DFT results

tetragonal NbTi(110) surface in I4/mmm, No. 139, 8.2 Å film by PET-OMAD-S (machine-learned potential) → surface energy 2.0 J/m2
Y3RhAl3Sn2 in P-62m, (10-10) surface, 18.6 Å film by vdW-DF3-opt2 (remark: doubtful: it includes the strain energy of another functional's geometry) → surface energy 1.2 J/m2